Simulation summary

crystal  case  theory  remark  (0/-1) charge transition level above the VBM of 4H-SiC [eV]
H_i near the SiO2/4H-SiC(11-20) interface  6.8 Å into the 4H-SiC from interface 1, bonded to 1 C + 1 Si at charge +1, bonded to 4 Si at charge -1  HISS  one site in one model; a metastable level in HSE06; its depth differs with its charge; the same calculation in HSE06 missed its lab check  1.53